Within DFT-r2SCAN, CaCu2Ga3 in No. 191 is found to have a median-to-maximum ratio of the plasma frequencies along the three principal axes of 1, a solar absorptance of a flat surface of 33 %, a daylight transmittance at a film thickness of 200 nm of 0.00 %, a Q_LSP (−ε′/ε″) at 555 nm of 0.50, a R(555 nm) of 56 % and a polarization-dependent reflectance difference (555 nm) of 20 points.
Within DFT-r2SCAN, Sc6Ni2Cd in Immm is found to have a median-to-maximum ratio of the plasma frequencies along the three principal axes of 1, a solar absorptance of a flat surface of 43 %, a daylight transmittance at a film thickness of 10 nm of 31 %, a Q_LSP (−ε′/ε″) at 250 nm of 0.153, a R(250 nm) of 36 % and a polarization-dependent reflectance difference (250 nm) of 7 points.
Within DFT-r2SCAN, Ti2SiC MAX phase is found to have a median-to-maximum ratio of the plasma frequencies along the three principal axes of 1, a solar absorptance of a flat surface of 47 %, a daylight transmittance at a film thickness of 10 nm of 25 %, a Q_LSP (−ε′/ε″) at 633 nm of 0.00, a R(633 nm) of 47 % and a polarization-dependent reflectance difference (633 nm) of 5 points.
TiTaN in No. 156 was studied in DFT-r2SCAN, where its median-to-maximum ratio of the plasma frequencies along the three principal axes equals 0.82, its solar absorptance of a flat surface equals 45 %, its daylight transmittance at a film thickness of 10 nm equals 22 %, its Q_LSP (−ε′/ε″) at 633 nm equals 0.00, its R(633 nm) equals 51 % and its polarization-dependent reflectance difference (633 nm) equals 2 points.
Ag3BiSe4 in No. 12 was studied in r2SCAN+rVV10, where its median-to-maximum ratio of the plasma frequencies along the three principal axes equals 0.58, its solar absorptance of a flat surface equals 50 %, its daylight transmittance at a film thickness of 10 nm equals 31 %, its Q_LSP (−ε′/ε″) at 633 nm equals 0.00, its R(633 nm) equals 38 % and its polarization-dependent reflectance difference (633 nm) equals 12 points.
Zr4CuAl in No. 187 was studied in DFT-r2SCAN, where its median-to-maximum ratio of the plasma frequencies along the three principal axes equals 1, its solar absorptance of a flat surface equals 42 %, its daylight transmittance at a film thickness of 10 nm equals 21 %, its Q_LSP (−ε′/ε″) at 633 nm equals 0.00, its R(633 nm) equals 54 % and its polarization-dependent reflectance difference (633 nm) equals 6 points.
Ca2Al3Ge in No. 166 was studied in DFT-r2SCAN, where its median-to-maximum ratio of the plasma frequencies along the three principal axes equals 1, its solar absorptance of a flat surface equals 36 %, its daylight transmittance at a film thickness of 10 nm equals 23 %, its Q_LSP (−ε′/ε″) at 532 nm equals 0.33, its R(532 nm) equals 59 % and its polarization-dependent reflectance difference (532 nm) equals 8 points.
Within DFT-r2SCAN, ScCu2 in No. 139 is found to have a median-to-maximum ratio of the plasma frequencies along the three principal axes of 1, a solar absorptance of a flat surface of 49 %, a daylight transmittance at a film thickness of 10 nm of 29 %, a Q_LSP (−ε′/ε″) at 350 nm of 0.00, a R(350 nm) of 39 % and a polarization-dependent reflectance difference (350 nm) of 8 points.
CaCu6Ge2 in P4/mmm was studied in DFT-r2SCAN, where its median-to-maximum ratio of the plasma frequencies along the three principal axes equals 1, its solar absorptance of a flat surface equals 34 %, its daylight transmittance at a film thickness of 200 nm equals 0.00 %, its Q_LSP (−ε′/ε″) at 555 nm equals 0.51, its R(555 nm) equals 59 % and its polarization-dependent reflectance difference (555 nm) equals 15 points.
Sc4O in No. 64 was studied in DFT-r2SCAN, where its median-to-maximum ratio of the plasma frequencies along the three principal axes equals 0.86, its solar absorptance of a flat surface equals 51 %, its daylight transmittance at a film thickness of 10 nm equals 34 %, its Q_LSP (−ε′/ε″) at 633 nm equals 0.00, its R(633 nm) equals 49 % and its polarization-dependent reflectance difference (633 nm) equals 5 points.
Within DFT-r2SCAN, Er3Co2Ge4 in No. 12 is found to have a median-to-maximum ratio of the plasma frequencies along the three principal axes of 0.85, a solar absorptance of a flat surface of 48 %, a daylight transmittance at a film thickness of 10 nm of 29 %, a Q_LSP (−ε′/ε″) at 633 nm of 0.00, a R(633 nm) of 47 % and a polarization-dependent reflectance difference (633 nm) of 11 points.
Hf2ZrGe2 in P4/mbm was studied in DFT-r2SCAN, where its median-to-maximum ratio of the plasma frequencies along the three principal axes equals 0.85, its solar absorptance of a flat surface equals 48 %, its daylight transmittance at a film thickness of 10 nm equals 27 %, its Q_LSP (−ε′/ε″) at 633 nm equals 0.00, its R(633 nm) equals 46 % and its polarization-dependent reflectance difference (633 nm) equals 1 points.
CrSi2-type HfSn2 was studied in r2SCAN+rVV10, where its median-to-maximum ratio of the plasma frequencies along the three principal axes equals 1, its solar absorptance of a flat surface equals 41 %, its daylight transmittance at a film thickness of 10 nm equals 18 %, its Q_LSP (−ε′/ε″) at 633 nm equals 0.00, its R(633 nm) equals 59 % and its polarization-dependent reflectance difference (633 nm) equals 6 points.
Within DFT-r2SCAN, LuMnSi in No. 62 is found to have a median-to-maximum ratio of the plasma frequencies along the three principal axes of 0.83, a solar absorptance of a flat surface of 49 %, a daylight transmittance at a film thickness of 10 nm of 28.4 %, a Q_LSP (−ε′/ε″) at 555 nm of 0.00, a R(555 nm) of 44 % and a polarization-dependent reflectance difference (555 nm) of 11 points.
Within DFT-r2SCAN, Sc2SnSb in No. 166 is found to have a median-to-maximum ratio of the plasma frequencies along the three principal axes of 1, a solar absorptance of a flat surface of 49 %, a daylight transmittance at a film thickness of 200 nm of 0.00 %, a Q_LSP (−ε′/ε″) at 555 nm of 0.00, a R(555 nm) of 46 % and a polarization-dependent reflectance difference (555 nm) of 4 points.
E-phase TiNiSi was studied in DFT-r2SCAN (remark: only rough, in a semimetal), where its median-to-maximum ratio of the plasma frequencies along the three principal axes equals 0.81.